Simulation summary

[r2SCAN + spin-orbit coupling] C4H10Hg2O6P2 (space group P21/c): hole-band spin splitting = 0.00 meV, spin-splitting parameter α of the valence band = 0.00 eV Å, energy separation of the spin-split conduction bands = 0.00 meV, k-linear conduction-band spin-splitting coefficient = 0.00 eV Å
[r2SCAN + spin-orbit coupling] β-gallium(II) selenide (space group P63/mmc): hole-band spin splitting = 0.00 meV, spin-splitting parameter α of the valence band = 0.00 eV Å, energy separation of the spin-split conduction bands = 0.00 meV, k-linear conduction-band spin-splitting coefficient = 0.00 eV Å
[r2SCAN + spin-orbit coupling] NaSrSb (space group P-62m): hole-band spin splitting = 0.00 meV, energy separation of the spin-split conduction bands = 0.00 meV
[r2SCAN + spin-orbit coupling] Mg2Ga2Te5 (space group P-3m1): hole-band spin splitting = 0.00 meV, spin-splitting parameter α of the valence band = 0.00 eV Å, energy separation of the spin-split conduction bands = 0.00 meV, k-linear conduction-band spin-splitting coefficient = 0.00 eV Å
[r2SCAN + spin-orbit coupling] stillwellite-type strontium boroarsenate: hole-band spin splitting = 0.00 meV, energy separation of the spin-split conduction bands = 0.00 meV
[r2SCAN + spin-orbit coupling] Ba2LuAuO6 (space group Fm-3m): hole-band spin splitting = 0.00 meV, spin-splitting parameter α of the valence band = 0.00 eV Å, energy separation of the spin-split conduction bands = 0.00 meV, k-linear conduction-band spin-splitting coefficient = 0.00 eV Å
[r2SCAN + spin-orbit coupling] BaBr2·H2O (space group Pnma): hole-band spin splitting = 0.00 meV, spin-splitting parameter α of the valence band = 0.00 eV Å, energy separation of the spin-split conduction bands = 0.00 meV, k-linear conduction-band spin-splitting coefficient = 0.00 eV Å
[r2SCAN + spin-orbit coupling] RbAl(SO4)2 (space group C2/m): hole-band spin splitting = 0.00 meV, spin-splitting parameter α of the valence band = 0.00 eV Å, energy separation of the spin-split conduction bands = 0.00 meV, k-linear conduction-band spin-splitting coefficient = 0.00 eV Å
[r2SCAN + spin-orbit coupling] K2Zr2O5 (space group Pnna): hole-band spin splitting = 0.00 meV, spin-splitting parameter α of the valence band = 0.00 eV Å, energy separation of the spin-split conduction bands = 0.00 meV, k-linear conduction-band spin-splitting coefficient = 0.00 eV Å
[r2SCAN + spin-orbit coupling] SrHf7O15 (space group P1): hole-band spin splitting = 0.00 meV, energy separation of the spin-split conduction bands = 24 meV, k-linear conduction-band spin-splitting coefficient = 0.15 eV Å
[r2SCAN + spin-orbit coupling] sinoite (disilicon dinitride oxide): hole-band spin splitting = 0.00 meV, energy separation of the spin-split conduction bands = 0.00 meV
[r2SCAN + spin-orbit coupling] WMo2Te4Se2 (space group P-6m2): hole-band spin splitting = 210 meV, energy separation of the spin-split conduction bands = 19 meV
[r2SCAN + spin-orbit coupling] Pd2As2O7 (space group C2/m): hole-band spin splitting = 0.00 meV, spin-splitting parameter α of the valence band = 0.00 eV Å, energy separation of the spin-split conduction bands = 0.00 meV, k-linear conduction-band spin-splitting coefficient = 0.00 eV Å
[r2SCAN + spin-orbit coupling] Ba7H12I2 (space group P-6): hole-band spin splitting = 0.00 meV, energy separation of the spin-split conduction bands = 3 meV
[r2SCAN + spin-orbit coupling] Cs2PbO2 (space group P-1): hole-band spin splitting = 0.00 meV, spin-splitting parameter α of the valence band = 0.00 eV Å, energy separation of the spin-split conduction bands = 0.00 meV, k-linear conduction-band spin-splitting coefficient = 0.00 eV Å
[r2SCAN + spin-orbit coupling] CaAlPaO5 (space group C2/c): hole-band spin splitting = 0.00 meV, spin-splitting parameter α of the valence band = 0.00 eV Å, energy separation of the spin-split conduction bands = 0.00 meV, k-linear conduction-band spin-splitting coefficient = 0.00 eV Å
[r2SCAN + spin-orbit coupling] NaMgGa(SO4)3 (space group R3c): hole-band spin splitting = 0.00 meV, energy separation of the spin-split conduction bands = 0.00 meV
[r2SCAN + spin-orbit coupling] CaBi2O6 (space group P42/mnm): hole-band spin splitting = 0.00 meV, spin-splitting parameter α of the valence band = 0.00 eV Å, energy separation of the spin-split conduction bands = 0.00 meV, k-linear conduction-band spin-splitting coefficient = 0.00 eV Å
[r2SCAN + spin-orbit coupling] Cs2NaScH6 (space group Fm-3m): hole-band spin splitting = 0.00 meV, spin-splitting parameter α of the valence band = 0.00 eV Å, energy separation of the spin-split conduction bands = 0.00 meV, k-linear conduction-band spin-splitting coefficient = 0.00 eV Å
[r2SCAN + spin-orbit coupling] Cu3SeI (space group P1): hole-band spin splitting = 10 meV, spin-splitting parameter α of the valence band = 0.46 eV Å, energy separation of the spin-split conduction bands = 12 meV, k-linear conduction-band spin-splitting coefficient = 0.53 eV Å
[r2SCAN + spin-orbit coupling] Ca2YPaSb4 (space group P2/m): hole-band spin splitting = 0.00 meV, spin-splitting parameter α of the valence band = 0.00 eV Å, energy separation of the spin-split conduction bands = 0.00 meV, k-linear conduction-band spin-splitting coefficient = 0.00 eV Å
[r2SCAN + spin-orbit coupling] RbCO3 (space group C2/c): hole-band spin splitting = 0.00 meV, spin-splitting parameter α of the valence band = 0.00 eV Å, energy separation of the spin-split conduction bands = 0.00 meV, k-linear conduction-band spin-splitting coefficient = 0.00 eV Å
[r2SCAN + spin-orbit coupling] C14H13NO (space group Pc): hole-band spin splitting = 0.00 meV, energy separation of the spin-split conduction bands = 0.00 meV
[r2SCAN + spin-orbit coupling] Ba4TiP4 (space group P42/nmc): hole-band spin splitting = 0.00 meV, spin-splitting parameter α of the valence band = 0.00 eV Å, energy separation of the spin-split conduction bands = 0.00 meV, k-linear conduction-band spin-splitting coefficient = 0.00 eV Å
[r2SCAN + spin-orbit coupling] YAlSe3 (space group Ama2): hole-band spin splitting = 0.00 meV, spin-splitting parameter α of the valence band = 0.05 eV Å, energy separation of the spin-split conduction bands = 0.00 meV, k-linear conduction-band spin-splitting coefficient = 0.07 eV Å
[r2SCAN + spin-orbit coupling] Tl4ScCl7 (space group C2/m): hole-band spin splitting = 0.00 meV, spin-splitting parameter α of the valence band = 0.00 eV Å, energy separation of the spin-split conduction bands = 0.00 meV, k-linear conduction-band spin-splitting coefficient = 0.00 eV Å
[r2SCAN + spin-orbit coupling] Tl5I2Br3 (space group C2/m): hole-band spin splitting = 0.00 meV, spin-splitting parameter α of the valence band = 0.00 eV Å, energy separation of the spin-split conduction bands = 0.00 meV, k-linear conduction-band spin-splitting coefficient = 0.00 eV Å
[r2SCAN + spin-orbit coupling] CsK3Bi2O5 (space group Cm): hole-band spin splitting = 15 meV, spin-splitting parameter α of the valence band = 0.11 eV Å, energy separation of the spin-split conduction bands = 190 meV
[r2SCAN + spin-orbit coupling] Ag2In2SiSe6 (space group Cc): hole-band spin splitting = 0.00 meV, spin-splitting parameter α of the valence band = 0.08 eV Å, energy separation of the spin-split conduction bands = 0.00 meV, k-linear conduction-band spin-splitting coefficient = 0.05 eV Å
[r2SCAN + spin-orbit coupling] Ba2LaGaSe5 (space group Cmc21): hole-band spin splitting = 0.00 meV, spin-splitting parameter α of the valence band = 0.09 eV Å, energy separation of the spin-split conduction bands = 0.00 meV, k-linear conduction-band spin-splitting coefficient = 0.08 eV Å
[r2SCAN + spin-orbit coupling] LaAgSnSe3 (space group Cmcm): hole-band spin splitting = 0.00 meV, spin-splitting parameter α of the valence band = 0.00 eV Å, energy separation of the spin-split conduction bands = 0.00 meV, k-linear conduction-band spin-splitting coefficient = 0.00 eV Å
[r2SCAN + spin-orbit coupling] C6H2N14O4 (space group P21/c): hole-band spin splitting = 0.00 meV, spin-splitting parameter α of the valence band = 0.00 eV Å, energy separation of the spin-split conduction bands = 0.00 meV, k-linear conduction-band spin-splitting coefficient = 0.00 eV Å